First-principles data

* Al1 Ga1 In1 N3 (#156): SCAN m_e* 0.29 m₀
* anhydrite (CaSO4), (001) in-plane biaxial strain of -2.4%: r²SCAN m_e* 0.53 m₀
* Al1 Ga2 Lu1 O6 (#146): GGA-PBE m_e* 0.30 m₀
* In1 O6 Sn2 Ta1 (#123): GGA-PBEsol m_e* 0.25 m₀
* Cd2 Mg1 O4 Zn1 (#6), (100) in-plane biaxial strain of +0.8%: GGA-PBEsol m_e* 0.14 m₀
* Sn2S3Se (P3m1), -1% biaxial strain in the (0001) plane: PBE+D3(BJ) m_e* 0.33 m₀
* Al2TeSe (R3m): vdW-DF-C09 m_e* 0.40 m₀
* HgZnSSe (P3m1): GGA-PBEsol (remark: doubtful: the gap is so narrow that the bands may be inverted) m_e* 0.03 m₀
* Al1 La1 O3 (#74), under biaxial strain of -3% in the (001) plane, other dimensions fixed: GGA-PBEsol m_e* 0.58 m₀
* Al1 In1 N5 Sc3 (#15): GGA-PBE m_e* 0.65 m₀
* Br1 Cl2 Cs3 (#71), uniaxial ε_[100] = -3.6%, ε_⊥ = 0: r²SCAN m_e* 0.39 m₀
* Al2 As1 Ga1 Sb2 (#6), applied [010]–[100] shear of +0.75%: PW91 m_e* 0.04 m₀
* Li9 N1 P2 (#166): optB86b-vdW m_e* 0.38 m₀
* In2 N4 Sc1 Y1 (#69): vdW-DF m_e* 0.17 m₀
* ordered MgS0.6Se0.4 (#160): GGA-PBEsol m_e* 0.23 m₀
* Ag1 Li1 Nb1 O6 Ta1 (#146), +2% [0001] uniaxial strain: GGA-PBE (remark: doubtful) m_e* 1.80 m₀
* Ca1 Li2 O7 Ta2 (#139): GGA-PBEsol m_e* 0.41 m₀
* Al1 Hg1 In1 Te4 (#82): PBE+D3(BJ) m_e* 0.10 m₀
* Cd1 Mg2 O5 Zn2 (#160), +2% [11-20] uniaxial strain: GGA-PBE m_e* 0.21 m₀
* ordered ZnSe0.5Te0.5 (#156): vdW-DF-C09 m_e* 0.10 m₀
* Lu2 Nb1 O8 Ta1 (#3): GGA-PBE m_e* 3.39 m₀
* C2 Si1 Ti1 (#156): DFT-LDA (remark: doubtful) m_e* 0.75 m₀
* ordered Ga0.5Al0.5Sb (#8), -1.6% [001] uniaxial strain: GGA-PBE m_e* 0.10 m₀
* B2 Ga1 N4 Sc1 (#8): GGA-PBEsol m_e* 0.80 m₀